Simulation summary

monoclinic CoNb<sub>2</sub>P<sub>6</sub>O<sub>21</sub> [P2<sub>1</sub>/c, #14] / HSE06 hybrid DFT / maximum absolute site-projected moment within Co spheres 2.65 μ_B
monoclinic Ba<sub>6</sub>Se<sub>5</sub> [C2/m, #12] / r2SCAN+rVV10 / elastic stiffness C46 8.7 GPa
H2O [Cmc21] / r2SCAN+rVV10 / hydrostatic pressure coefficient of the energy gap 11.9 meV/GPa / calculated volumetric deformation potential of the energy gap -0.18 eV / calculated direct band gap deformation potential ∂E<sub>g</sub>,dir/∂ln V -0.95 eV / B 15.1 GPa; vs expt.: H2O (ice, P63/mmc): bulk modulus 8.3 GPa
Ba2CaCu3O6 [P4/mmm] / HSE06 hybrid DFT / maximum absolute site-projected moment within Cu spheres 0.57 μ_B / maximum absolute site-projected moment within O spheres 0.16 μ_B
AcB12H12 [P31c] / r2SCAN meta-GGA / local magnetic moment on Ac 0.11 μ_B
monoclinic Al<sub>2</sub>Pd<sub>4</sub>Ti<sub>3</sub> [C2/m, #12] / r2SCAN meta-GGA / rigidity modulus 41.3 GPa / Young's modulus 114 GPa / Poisson's ratio 0.38 / mass density 7.58 g cm⁻³ / B 157 GPa / A^U 6.8
Y2PdPtSb2 [Pm] / r2SCAN meta-GGA / distance to the convex hull 1 meV atom⁻¹ / cohesive energy E<sub>c</sub> 5.15 eV per atom / mass density 8.43 g cm⁻³ / spin-orbit-corrected formation energy per atom -1.288 eV per atom
BiMg30NiO32 [Pmmm] / r2SCAN+U / volume per atom 9.6 Å³ per atom
Y3Au4Ge4 [Immm] / r2SCAN meta-GGA / ratio of absorption cross-section to particle volume for a small sphere suspended in water at wavelengths of 400 to 700 nm 11 μm²/μm³ / ratio of absorption cross-section to particle volume for a small sphere suspended in water at wavelengths of 700 to 1350 nm 5.0 μm²/μm³
tetragonal Ru<sub>2</sub>VTa [P4/mmm, #123] / r2SCAN meta-GGA / DOS(E<sub>F</sub>) 0.86 per eV per atom
Fr2AgCl4 [P4/mmm] / r2SCAN+rVV10 / NN Ag–Cl separation 2.44 Å / NN Fr–Cl separation 3.58 Å
monoclinic Ni<sub>2</sub>CaO<sub>4</sub> [P2/c, #13] / HSE06 hybrid DFT / calculated minimum vertical gap between the valence and conduction bands 2.24 eV